{"compound": "β-trisilicon tetranitride", "system": "(C_{N} + P_{Si}) complex, charge 0, C1 symmetry", "method": "HSE06 at r2SCAN's lattice", "carbon–phosphorus bond distance in the defect center [Å]": 1.663}